* *Si2H6 → *SiH3SiH2 + *H on Mo(110) predosed with oxygen to 8.0 atoms nm⁻², periodic surface cell of 1.12 square nanometres: optB88-vdW//rev-vdW-DF2 (remark: the same calculation in rev-vdW-DF2 missed its lab check on clean surfaces' barriers; the layer rearranges into a higher form than its reference, and a lower one may exist) energy of the transition state relative to the gas-phase reactant -1.85 eV
* reaction Ru(cymene)(chd)* → Ru(cyclo[C(CH(CH3)2)CHCHC(CH2)CHCH])(chd)* + H* on Ru(0001) precovered with 3.8 NH per nm², 1.59 nm² cell, chd: 1,3-cyclohexadiene, cymene: p-cymene: RPBE//rev-vdW-DF2 (remark: any barrier to entering the layer is left out) energy of the transition state relative to the gas-phase reactant 2.33 eV
* reaction Rh(cod)(Cp)* → Rh(cod)* + (Cp)* on Rh(111) precovered with 10.2 H per nm², 1.57 nm² cell, cod: 1,5-cyclooctadiene: r2SCAN+rVV10//rev-vdW-DF2 (remark: the same calculation in rev-vdW-DF2 missed its lab check on clean surfaces' barriers; any barrier to entering the layer is left out; the saddle is mainly another motion than the bond's breaking; the slab's lower magnetic state isn't used) energy of the transition state relative to the gas-phase reactant -1.00 eV